Simulation summary

| Crystal | Symmetry | Theory | Atomic volume [A^3/atom] |
|---|---|---|---|
| Ba2HfNbTe6 | P1 | r2SCAN | 34.9 |
| Y5AsP3 | Cm | HSE06 | 25.1 |
| Ag2CdSnTe4 | P-42m | r2SCAN | 34.0 |
| YReNSeF2 | R-3m | r2SCAN+rVV10 | 17.3 |